Calculated properties

a-In-Ga-O (cation ratio In:Ga = 1:5), O atom (neighbours Ga at 1.86 Å (which has 5 O), Ga at 1.89 Å (3 O), In at 2.11 Å (5 O); 2.44 Å from the defect) at an O vacancy (charge 0; the missing O was bonded to 3 Ga; nearest metals Ga at 1.4 Å, Ga at 1.6 Å, Ga at 2.8 Å, Ga at 3.2 Å and Ga at 3.4 Å) / LAK with a full core hole on r2SCAN geometries (remark: such values missed their lab check; a learned potential made the glass) / shift of the onset of the O K-edge absorption (relative to the same atom without the defect): 0.21 eV / shift of the centroid of the O K-edge absorption (relative to the same atom without the defect): -0.22 eV
amorphous Ga-Zn oxide (Ga:Zn = 5:1), O atom (neighbours Ga at 1.82 Å (which has 5 O), Zn at 1.89 Å (4 O), Zn at 1.99 Å (3 O); 2.48 Å from the defect) at an O vacancy (charge 0; the missing O was bonded to 2 Ga and 2 Zn; nearest metals Zn at 1.6 Å, Ga at 1.6 Å, Zn at 2.2 Å, Ga at 2.3 Å and Ga at 3.2 Å) / LAK with a full core hole on r2SCAN geometries (remark: such values missed their lab check; a learned potential made the glass) / shift of the onset of the O K-edge absorption (relative to the same atom without the defect): -0.46 eV / shift of the centroid of the O K-edge absorption (relative to the same atom without the defect): -0.68 eV
amorphous mixed oxide of indium, gallium and zinc in the atomic proportions 5:1:3, O atom (of a hydroxyl; neighbours Ga at 1.87 Å (which has 4 O), In at 2.18 Å (5 O); H at 0.990 Å; 0.99 Å from the defect) at interstitial H (charge +1; as a hydroxyl; nearest metals In at 2.5 Å, Ga at 2.5 Å, Zn at 2.9 Å, In at 2.9 Å and In at 3.1 Å) / r2SCAN with half a core hole (remark: such values missed their lab check; a learned potential made the glass; includes a lasting rearrangement of the glass) / shift of the onset of the O K-edge absorption (relative to the same atom without the defect): 2.21 eV / shift of the centroid of the O K-edge absorption (relative to the same atom without the defect): 1.77 eV
amorphous Ga-Zn oxide (Ga:Zn = 1:2), O atom (of a hydroxyl; neighbours Ga at 1.87 Å (which has 4 O), Zn at 2.08 Å (4 O), Zn at 2.20 Å (4 O); H at 0.974 Å; 0.97 Å from the defect) at interstitial H (charge +1; as a hydroxyl; nearest metals Zn at 2.5 Å, Ga at 2.5 Å, Zn at 2.6 Å, Zn at 2.9 Å and Zn at 3.1 Å) / r2SCAN with half a core hole (remark: such values missed their lab check; a learned potential made the glass) / shift of the onset of the O K-edge absorption (relative to the same atom without the defect): 2.35 eV / shift of the centroid of the O K-edge absorption (relative to the same atom without the defect): 1.44 eV
a-In-Zn-O (cation ratio In:Zn = 2:1), O atom (neighbours Zn at 1.96 Å (which has 4 O), In at 2.16 Å (5 O), In at 2.31 Å (5 O), In at 2.38 Å (6 O); 2.37 Å from the defect) at an O vacancy (charge +2; the missing O was bonded to 4 In; nearest metals In at 2.0 Å, In at 2.1 Å, In at 2.3 Å, In at 2.6 Å and In at 3.4 Å) / r2SCAN with a full core hole (remark: such values missed their lab check; a learned potential made the glass) / shift of the onset of the O K-edge absorption (relative to the same atom without the defect): -0.26 eV / shift of the centroid of the O K-edge absorption (relative to the same atom without the defect): 0.08 eV
amorphous In-Ga-Zn oxide (In:Ga:Zn = 1:2:1), O atom (neighbours Ga at 1.85 Å (which has 4 O), Ga at 1.87 Å (4 O), Zn at 1.94 Å (3 O); 2.62 Å from the defect) at an O vacancy (charge 0; the missing O was bonded to 2 In, 1 Ga and 1 Zn; nearest metals Zn at 1.7 Å, In at 2.1 Å, In at 2.1 Å, Ga at 2.5 Å and In at 3.3 Å) / LAK with a full core hole on r2SCAN geometries (remark: such values missed their lab check; a learned potential made the glass) / shift of the onset of the O K-edge absorption (relative to the same atom without the defect): 0.05 eV / shift of the centroid of the O K-edge absorption (relative to the same atom without the defect): -0.19 eV
amorphous InGaZnO4 of low density (5.53 g/cm³), O atom (of a hydroxyl; neighbours Zn at 2.05 Å (which has 4 O), In at 2.12 Å (5 O); H at 0.967 Å; 0.97 Å from the defect) at interstitial H (charge +1; as a hydroxyl; nearest metals In at 2.5 Å, Zn at 2.6 Å, Zn at 2.8 Å, Ga at 2.9 Å and Zn at 3.2 Å) / r2SCAN with half a core hole (remark: such values missed their lab check; a learned potential made the glass) / shift of the onset of the O K-edge absorption (relative to the same atom without the defect): 2.35 eV / shift of the centroid of the O K-edge absorption (relative to the same atom without the defect): 1.30 eV
amorphous In-Ga-Zn oxide (In:Ga:Zn = 1:3:2), O atom (of those within 4 Å) whose 1s level changes most at an O vacancy (charge 0) / r2SCAN with half a core hole (remark: such values missed their lab check; a learned potential made the glass; some sites include a lasting rearrangement of the glass) / shift of the onset of the O K-edge absorption (relative to the same atom without the defect, mean over the 4 sites where it's bonded to 1 In, 2 Ga and 1 Zn): -0.66 eV / shift of the onset of the O K-edge absorption (relative to the same atom without the defect, mean over the 3 sites where it's bonded to 1 In, 1 Ga and 1 Zn): -0.07 eV / shift of the centroid of the O K-edge absorption (relative to the same atom without the defect, mean over 32 sites): -0.04 eV / shift of the centroid of the O K-edge absorption (relative to the same atom without the defect, lowest of 32 sites): -0.63 eV / shift of the centroid of the O K-edge absorption (relative to the same atom without the defect, highest of 32 sites): 0.47 eV
amorphous mixed oxide of indium, gallium and zinc in the atomic proportions 2:1:3, O atom (neighbours Ga at 1.88 Å (which has 5 O), Zn at 2.02 Å (5 O), In at 2.21 Å (6 O), In at 2.38 Å (4 O); 3.44 Å from the defect) at an O vacancy (charge 0; the missing O was bonded to 1 In, 1 Ga and 2 Zn; nearest metals Zn at 1.7 Å, In at 1.7 Å, Ga at 2.0 Å, Zn at 2.4 Å and Zn at 3.5 Å) / r2SCAN with a full core hole (remark: such values missed their lab check; a learned potential made the glass; it may ionize in a larger cell; includes a lasting rearrangement of the glass) / shift of the onset of the O K-edge absorption (relative to the same atom without the defect): -0.49 eV / shift of the centroid of the O K-edge absorption (relative to the same atom without the defect): -0.07 eV
a-In-Zn-O (cation ratio In:Zn = 1:5), O atom (neighbours Zn at 1.91 Å (which has 2 O), Zn at 2.00 Å (4 O), Zn at 2.09 Å (4 O), In at 2.24 Å (6 O); 2.84 Å from the defect) at an O vacancy (charge 0; the missing O was bonded to 1 In and 3 Zn; nearest metals Zn at 1.3 Å, Zn at 1.5 Å, Zn at 2.1 Å, In at 2.6 Å and In at 3.4 Å) / r2SCAN with a full core hole (remark: such values missed their lab check; a learned potential made the glass; includes a lasting rearrangement of the glass) / shift of the onset of the O K-edge absorption (relative to the same atom without the defect): -0.10 eV / shift of the centroid of the O K-edge absorption (relative to the same atom without the defect): -0.17 eV
a-In2O3, O atom (neighbours In at 2.06 Å (which has 4 O), In at 2.10 Å (5 O), In at 2.21 Å (6 O); 2.65 Å from the defect) at an O vacancy (charge +2; the missing O was bonded to 3 In; nearest metals In at 2.1 Å, In at 2.2 Å, In at 2.5 Å, In at 3.4 Å and In at 3.8 Å) / r2SCAN with half a core hole (remark: such values missed their lab check; a learned potential made the glass) / shift of the onset of the O K-edge absorption (relative to the same atom without the defect): -0.67 eV / shift of the centroid of the O K-edge absorption (relative to the same atom without the defect): -0.01 eV
a-In-Ga-O (cation ratio In:Ga = 1:2), O atom (neighbours Ga at 1.91 Å (which has 5 O), Ga at 1.93 Å (4 O), In at 2.21 Å (6 O), In at 2.35 Å (5 O); 2.06 Å from the defect) at an O vacancy (charge +2; the missing O was bonded to 1 In and 2 Ga; nearest metals In at 1.9 Å, Ga at 2.0 Å, Ga at 2.1 Å, In at 3.3 Å and In at 3.4 Å) / LAK with a full core hole on r2SCAN geometries (remark: such values missed their lab check; a learned potential made the glass; includes a lasting rearrangement of the glass) / shift of the onset of the O K-edge absorption (relative to the same atom without the defect): 0.11 eV / shift of the centroid of the O K-edge absorption (relative to the same atom without the defect): -0.94 eV
a-In-Ga-O (cation ratio In:Ga = 2:1), O atom (neighbours Ga at 1.89 Å (which has 4 O), Ga at 1.94 Å (4 O), In at 2.39 Å (6 O); 3.24 Å from the defect) at an O vacancy (charge 0; the missing O was bonded to 1 In and 2 Ga; nearest metals In at 1.7 Å, Ga at 1.8 Å, Ga at 2.5 Å, Ga at 3.3 Å and In at 3.4 Å) / r2SCAN with half a core hole (remark: such values missed their lab check; a learned potential made the glass; includes a lasting rearrangement of the glass) / shift of the onset of the O K-edge absorption (relative to the same atom without the defect): 0.21 eV / shift of the centroid of the O K-edge absorption (relative to the same atom without the defect): -0.29 eV
amorphous mixed oxide of indium, gallium and zinc in the atomic proportions 3:1:1, O atom (neighbours In at 2.08 Å (which has 4 O), In at 2.26 Å (4 O), In at 2.26 Å (6 O); 2.29 Å from the defect) at an O vacancy (charge 0; the missing O was bonded to 4 In; nearest metals In at 1.8 Å, In at 1.9 Å, In at 2.3 Å, In at 2.8 Å and Zn at 3.8 Å) / r2SCAN with a full core hole (remark: such values missed their lab check; a learned potential made the glass; the structure isn't a minimum in HSE06; includes a lasting rearrangement of the glass) / shift of the onset of the O K-edge absorption (relative to the same atom without the defect): -0.95 eV / shift of the centroid of the O K-edge absorption (relative to the same atom without the defect): -0.33 eV
a-In-Ga-O (cation ratio In:Ga = 3:1), O atom (neighbours In at 2.14 Å (which has 4 O), In at 2.21 Å (6 O), In at 2.27 Å (5 O), In at 2.27 Å (6 O); 2.16 Å from the defect) at an O vacancy (charge +2; the missing O was bonded to 3 In and 1 Ga; nearest metals In at 2.1 Å, In at 2.2 Å, In at 2.6 Å, Ga at 2.6 Å and In at 3.6 Å) / r2SCAN with a full core hole (remark: such values missed their lab check; a learned potential made the glass) / shift of the onset of the O K-edge absorption (relative to the same atom without the defect): -0.15 eV / shift of the centroid of the O K-edge absorption (relative to the same atom without the defect): -0.48 eV
amorphous mixed oxide of indium, gallium and zinc in the atomic proportions 2:3:1, O atom (of a hydroxyl; neighbours In at 2.18 Å (which has 6 O), In at 2.35 Å (6 O), In at 2.36 Å (6 O); H at 0.974 Å; 0.97 Å from the defect) at interstitial H (charge +1; as a hydroxyl; nearest metals In at 2.7 Å, In at 2.8 Å, In at 2.9 Å, In at 2.9 Å and In at 3.0 Å) / r2SCAN with half a core hole (remark: such values missed their lab check; a learned potential made the glass) / shift of the onset of the O K-edge absorption (relative to the same atom without the defect): 2.45 eV / shift of the centroid of the O K-edge absorption (relative to the same atom without the defect): 1.56 eV
amorphous mixed oxide of indium, gallium and zinc in the atomic proportions 1:4:1, O atom (of a hydroxyl; neighbours Ga at 1.87 Å (which has 4 O), In at 2.24 Å (6 O), Zn at 2.49 Å (4 O); H at 0.973 Å; 0.97 Å from the defect) at interstitial H (charge +1; as a hydroxyl; nearest metals Ga at 2.3 Å, Ga at 2.6 Å, In at 2.7 Å, Zn at 3.0 Å and Ga at 3.2 Å) / r2SCAN with a full core hole (remark: such values missed their lab check; a learned potential made the glass) / shift of the onset of the O K-edge absorption (relative to the same atom without the defect): 2.28 eV / shift of the centroid of the O K-edge absorption (relative to the same atom without the defect): 1.02 eV
a-In-Ga-O (cation ratio In:Ga = 1:1), O atom (neighbours In at 2.22 Å (which has 5 O), In at 2.24 Å (5 O), Ga at 2.24 Å (5 O), In at 2.30 Å (5 O); 2.42 Å from the defect) at an O vacancy (charge +2; the missing O was bonded to 2 In and 1 Ga; nearest metals In at 1.9 Å, In at 2.3 Å, Ga at 2.6 Å, Ga at 3.1 Å and In at 3.2 Å) / r2SCAN with a full core hole (remark: such values missed their lab check; a learned potential made the glass) / shift of the onset of the O K-edge absorption (relative to the same atom without the defect): -0.07 eV / shift of the centroid of the O K-edge absorption (relative to the same atom without the defect): -0.20 eV
amorphous In-Zn oxide (In:Zn = 1:3), hydroxyl's O at interstitial H (charge +1) / r2SCAN with a full core hole (remark: such values missed their lab check; a learned potential made the glass; some sites include a lasting rearrangement of the glass) / shift of the onset of the O K-edge absorption (relative to the same atom without the defect, highest of 31 sites): 2.24 eV / scatter (1σ) of the shift of the onset of the O K-edge absorption (over 31 sites): 0.24 eV / shift of the onset of the O K-edge absorption (relative to the same atom without the defect, mean over the 6 sites where it's bonded to 2 In and 1 Zn): 1.61 eV / shift of the onset of the O K-edge absorption (relative to the same atom without the defect, mean over the 4 sites where it's bonded to 1 In and 1 Zn): 1.63 eV / shift of the onset of the O K-edge absorption (relative to the same atom without the defect, mean over the 8 sites where it's bonded to 1 In and 2 Zn): 1.80 eV / shift of the onset of the O K-edge absorption (relative to the same atom without the defect, mean over the 12 sites where it's bonded to 3 Zn): 1.72 eV
amorphous Ga-Zn oxide (Ga:Zn = 2:1), O atom (of a hydroxyl; neighbours Ga at 1.92 Å (which has 4 O), Ga at 1.94 Å (5 O); H at 0.990 Å; 0.99 Å from the defect) at interstitial H (charge +1; as a hydroxyl; nearest metals Ga at 2.4 Å, Ga at 2.4 Å, Ga at 2.6 Å, Ga at 2.9 Å and Ga at 2.9 Å) / LAK with a full core hole on r2SCAN geometries (remark: such values missed their lab check; a learned potential made the glass; includes a lasting rearrangement of the glass) / shift of the onset of the O K-edge absorption (relative to the same atom without the defect): 1.87 eV / shift of the centroid of the O K-edge absorption (relative to the same atom without the defect): 0.98 eV